O8Pb2Ti3 (space group #12)
functional: r²SCAN+rVV10
ρ_calc: 6.43 g/cc
formation energy with respect to competing phases: 39 meV atom⁻¹
cohesive energy Ec: 6.11 eV atom⁻¹

Cu16Ge9Hg7S32 (space group #8), spin polarisation off
functional: r²SCANh
E_form: -0.40 eV atom⁻¹

PbMgCdO4 (space group Imma)
functional: r²SCAN+rVV10
ρ_calc: 7.28 g/cc
formation energy with respect to competing phases: 14 meV atom⁻¹
cohesive energy Ec: 4.22 eV atom⁻¹

Al3CaPt (1 0 3) surface (space group #107)
functional: r2SCAN meta-GGA
γ_surf: 1.23 J m-2

CdSn2Te3 (space group #164)
functional: r²SCAN+rVV10
bulk elastic modulus: 50 GPa

pyrochlore Y2Ti2O7 (space group Fd-3m), (111) surface
functional: r2SCAN meta-GGA
γ_surf: 1.26 J m-2

Bi6OsO12 (space group R-3)
functional: r2SCAN meta-GGA
degree of flatness of the equilibrium particle shape: 1
Wulff area fraction of the main facet family: 59 %

Er2O7Ti2 (space group #227)
functional: HSE06 hybrid DFT
remark: 4f levels left out
computed smallest direct gap: 4.54 eV

Fe2NZr4 (1 0 0) surface (space group #227)
functional: r2SCAN meta-GGA
γ_surf: 2.21 J m-2

Cu3La4O4S4 (space group #121)
functional: r2SCAN meta-GGA
E_form: -2.39 eV atom⁻¹

Mg4ZnO5 (space group C2/m)
functional: NEVPT2
Ni²⁺ ³T_2 absorption band energy: 1.144 eV
position of the ³A_2(³F) → ³T_1(³F) band of Ni²⁺: 1.92 eV
ligand-field excitation energy to the ³T_1(P) state of nickel(II): 3.47 eV

MnN2O6 (space group #205)
functional: r2SCAN meta-GGA
ρ_calc: 2.65 g/cc
formation energy with respect to competing phases: 101 meV atom⁻¹
cohesive energy Ec: 4.00 eV atom⁻¹
measured: MnN2O6 (phase not stated): density 2.2 g/cm³